Ir(111) on top of In2O3(0001) (corundum type) by r2SCAN+rVV10 with HSE06 band edges -> n-SBH 0.35 eV
BiScO3/LaAl0.5In0.5O3 on PrScO3(001) by a dielectric-dependent hybrid with spin–orbit coupling (remark: this method failed a lab check: barrier for electrons) -> ΔEc (LaAl0.5In0.5O3 relative to BiScO3) 1.502 eV
a-ZrO2 on a Ge substrate by r2SCAN with hybrid band edges, after melting in r2SCAN (remark: this method failed its lab check) -> ΔEc (ZrO2 relative to Ge) 2.255 eV, ΔEv (Ge relative to ZrO2) 2.575 eV; vs experimental value: the interface of Ge with ZrO2: conduction band offset 1.76 eV (in size, XPS), valence band offset 3.36 eV (Ge's edge is the higher, film, X-ray photoemission spectroscopy)
Cu(001) on Ta2O5(100) (B-type pentoxide structure) by r2SCAN+rVV10 with HSE06 band edges -> n-SBH 0.57 eV